Calculated properties

transition state for O penetration into the Ru(10-10) surface, most weakly held atom of an adsorbed O layer, 14.4 atoms per nm² (10 per cell), remainder left on the surface, between the shallow (≤ 2.15 Å) and deeper (2.15–4.3 Å) minima, both lowest-energy sites / rev-vdW-DF2 / h_O above the clean-surface top atomic plane: -2.86 Å / shortest O–Ru distance: 1.88 Å / distance from O to its nearest O neighbor in the adlayer: 4.28 Å / O Bader charge: -0.94 e